DFT results

PBEsol gives a Mn(111) slab in Fm-3m, No. 225 (thickness t = 10.1 Å) (remark: doubtful: it includes the strain energy of another functional's geometry) a surface energy of 2.96 J m⁻².
PET-OMat-S (machine-learned potential) predicts that a CrAuS2(11-20) slab in R-3m, No. 166 (thickness t = 7.1 Å) has a surface energy of 0.59 J m⁻².
LDA gives a delafossite InCuO2(10-10) slab in R-3m, No. 166 (thickness t = 4.8 Å) (remark: doubtful: it includes the strain energy of another functional's geometry) a surface energy of 1.69 J m⁻².
PBE gives a Ta2O5(010) slab in Cmmm, No. 65 (thickness t = 13.1 Å) a surface energy of 0.61 J m⁻².
BLYP gives an InSb(110) slab (thickness t = 4.7 Å) (remark: doubtful: it includes the strain energy of another functional's geometry) a surface energy of 0.18 J m⁻².
PET-OMAD-S (machine-learned potential) gives a RuGe(110) slab in Pm-3m, No. 221 (thickness t = 8.5 Å) a surface energy of 1.35 J m⁻².
PBEsol gives a NbRuSr2O6(100) slab in I4/m, No. 87 (thickness t = 5.6 Å) a surface energy of 1.12 J m⁻².
PBE gives a LiBSe2(11-20) slab in P3m1, No. 156 (thickness t = 8.8 Å) (remark: doubtful: it includes the strain energy of another functional's geometry) a surface energy of -0.55 J m⁻².
SevenNet-l3i5 (machine-learned potential) predicts that a SnCu3(0001) slab in P6_3/mmc, No. 194 (thickness t = 6.4 Å) has a surface energy of 0.88 J m⁻².
PBE predicts that a GeSiCSn(11-20) slab in P3m1, No. 156 (thickness t = 7.5 Å) has a surface energy of 0.76 J m⁻².
LDA predicts that an ordered MgSe0.25Te0.75(010) slab in Cm, No. 8 (thickness t = 11.3 Å) (remark: doubtful: it includes the strain energy of another functional's geometry) has a surface energy of 0.43 J m⁻².
PBE predicts that the (11-20) surface of WC-type VN in P-6m2 (5.4 Å film) (remark: doubtful: it includes the strain energy of another functional's geometry) has a surface energy of 3.25 J m⁻².
PET-OMat-S (machine-learned potential) predicts that the (001) surface of rock-salt ScN in Fm-3m (18.0 Å film) has a surface energy of 1.16 J m⁻².
r2SCAN+SOC predicts that a RuWTa2(110) slab in P4/mmm, No. 123 (thickness t = 6.7 Å) (remark: doubtful: it includes the strain energy of another functional's geometry) has a surface energy of 3.10 J m⁻².
PBEsol predicts that an InRuZrMg(110) slab in P4mm, No. 99 (thickness t = 11.6 Å) has a surface energy of 1.51 J m⁻².
PBE predicts that the (100) surface of VWN2 in Imm2 (5.7 Å film) has a surface energy of 2.57 J m⁻².